Simulation summary

SrAlSiH (P3m1), (11-20) surface, 8.4 Å film; MACE-MPA-0 (machine-learned potential); surface energy 0.93 J/m²
Pb$_{3}$CdSeTe$_{3}$ (Amm2), (010)-oriented surface, film thickness 17.6 Å; PET-OMat-S (machine-learned potential); surface energy 0.29 J/m²
MgZn$_{3}$SeTe$_{3}$ (Cm), (010)-oriented surface, film thickness 4.3 Å; HISS (remark: doubtful: it includes the strain energy of another functional's geometry); surface energy 0.24 J/m²
Ca2SnSe4 (Pbam), (010) surface, 17.5 Å film; LDA (remark: doubtful: it includes the strain energy of another functional's geometry); surface energy 0.69 J/m²
AuCu3-type UAl$_{3}$, (111)-oriented surface, film thickness 12.2 Å; MS-PBEl (remark: not the ground state; doubtful: it includes the strain energy of another functional's geometry); surface energy 1.64 J/m²
HfCoSi$_{2}$ (Cmcm), (001)-oriented surface, film thickness 5.8 Å; r2SCAN; surface energy 1.73 J/m²
Nb (Cccm), (001)-oriented surface, film thickness 4.8 Å; PBEsol; surface energy 2.18 J/m² [lab value: Nb (Im-3m): mean surface energy = 2.1 J/m² (high temperature, printed temperature unit doubtful)]
HfPdAgAl (F$\bar{4}$3m), (110)-oriented surface, film thickness 13.6 Å; optB86b-vdW (remark: doubtful: it includes the strain energy of another functional's geometry); surface energy 1.65 J/m²
Ba$_{5}$RhAu$_{2}$ (Pbam), (100)-oriented surface, film thickness 9.0 Å; r2SCAN+SOC (remark: doubtful: it includes the strain energy of another functional's geometry); surface energy 0.28 J/m²
Ga$_{2}$AlSb$_{3}$ (Cmc2$_{1}$), (100)-oriented surface, film thickness 13.0 Å; r2SCAN+D3(BJ)-ATM (remark: doubtful: it includes the strain energy of another functional's geometry); surface energy 0.58 J/m²
Rb2NaRuF6 (Fm-3m), (110) slab, 12.0 Å thick; BEEF-vdW (remark: doubtful: it includes the strain energy of another functional's geometry); surface energy 0.48 J/m²
Ti2CrRh (P4/mmm), (110) surface, 4.2 Å film; HSE06 (remark: doubtful: it includes the strain energy of another functional's geometry); surface energy 2.50 J/m²
ScSeS (P$\bar{1}$), (010)-oriented surface, film thickness 9.6 Å; LDA (remark: doubtful: it includes the strain energy of another functional's geometry); surface energy 0.47 J/m²
LaAuZnAs$_{2}$ (P3m1), (11$\bar{2}$0)-oriented surface, film thickness 8.6 Å; HSE06 (remark: doubtful: it includes the strain energy of another functional's geometry); surface energy 0.66 J/m²
ordered SrMg$_{0.8}$Zn$_{0.2}$ (P4/mmm), (101)-oriented surface, film thickness 8.0 Å; r2SCAN (remark: doubtful: it includes the strain energy of another functional's geometry); surface energy 0.55 J/m²
BaZnSi (P6$_{3}$/mmc), (11$\bar{2}$0)-oriented surface, film thickness 6.4 Å; r2SCAN; surface energy 0.87 J/m²
RhTeS2 (R-3m), (11-20) surface, 3.5 Å film; GAM (remark: doubtful: it includes the strain energy of another functional's geometry); surface energy 0.25 J/m²
Hf4NO (P21/c), (110) surface, 9.3 Å film; HSE06 (remark: doubtful: it includes the strain energy of another functional's geometry); surface energy 2.35 J/m²
MgHfNiZn (F$\bar{4}$3m), (110)-oriented surface, film thickness 4.4 Å; HISS+SOC (remark: doubtful: it includes the strain energy of another functional's geometry); surface energy 1.42 J/m²
Ti3TaIn2 (P-3m1), (11-20) surface, 9.3 Å film; MACE-MPA-0 (machine-learned potential); surface energy 1.41 J/m²
V$_{3}$Mo$_{2}$ (R$\bar{3}$m), (11$\bar{2}$0)-oriented surface, film thickness 4.2 Å; r2SCAN; surface energy 2.89 J/m²
Sb4SeTe5 (Imm2), (100) surface, 8.7 Å film; r2SCAN+D4 (remark: doubtful: it includes the strain energy of another functional's geometry); surface energy 0.18 J/m²
VMo$_{2}$ (C2/m), (001)-oriented surface, film thickness 13.1 Å; HSE06 (remark: doubtful: it includes the strain energy of another functional's geometry); surface energy 3.18 J/m²
HfCuGe$_{2}$ (P4/nmm), (101)-oriented surface, film thickness 3.5 Å; LDA (remark: doubtful: it includes the strain energy of another functional's geometry); surface energy 1.71 J/m²
LaPd2Ga (R-3m), (11-20) surface, 4.4 Å film; TM (remark: doubtful: it includes the strain energy of another functional's geometry); surface energy 1.36 J/m²
CoSn$_{4}$ (I4$_{1}$/acd), (001)-oriented surface, film thickness 17.3 Å; MACE-MPA-0 (machine-learned potential); surface energy 0.47 J/m²
TaNbC (P3m1), (11$\bar{2}$0)-oriented surface, film thickness 4.7 Å; SevenNet-0 (machine-learned potential); surface energy 2.79 J/m²
LaSe$_{2}$ (P2$_{1}$/c), (001)-oriented surface, film thickness 16.8 Å; r2SCAN+rVV10+SOC (remark: doubtful: it includes the strain energy of another functional's geometry); surface energy 0.91 J/m²
Ag$_{3}$BrI$_{2}$ (Imm2), (010)-oriented surface, film thickness 13.5 Å; PBEsol; surface energy 0.09 J/m²
WP$_{4}$ (C2/c), (001)-oriented surface, film thickness 8.1 Å; PET-MAD-S 1.6 (machine-learned potential); surface energy 1.18 J/m²
Mg$_{5}$MnPt$_{6}$ (Immm), (001)-oriented surface, film thickness 18.7 Å; PBEsol; surface energy 1.61 J/m²
TlTaSe$_{3}$ (Pnma), (010)-oriented surface, film thickness 3.6 Å; PBEsol; surface energy 0.28 J/m²